Simulation summary

Calculations on SiMe3(NMe2) adsorbed on bare WC(0001), ending in W (coverage 1.14 per nm², intact) with rev-vdW-DF2 (remark: at best metastable, as a reacted form is lower in r2SCAN+rVV10) yield a shortest adsorbate–surface N–W distance of 2.45 angstrom.